Within MACE-MPA-0 (machine-learned potential), the (11-20) surface of GaAlNAs (P3m1) (9.0 Å film) is found to have a surface energy γ of 0.23 J m-2.